Computed values

- IrZr (Pm-3m): revPBE calculated band gap 0.00 eV
- tetragonal Ta2O5 (I4/mmm, #139): LDA (remark: doubtful: it includes the strain energy of another functional's geometry) ΔE (vs. Pmmn phase) 182.8 meV/atom
- monoclinic GaAl2Sb2As (Cm, #8): PBE0@PBE calculated band gap 1.54 eV
- SiGe (Pmma), -3% biaxial strain in the (100) plane: LDA E(ε) − E(0) 23.47 meV/atom, mean biaxial stress (tension positive) -6.066 GPa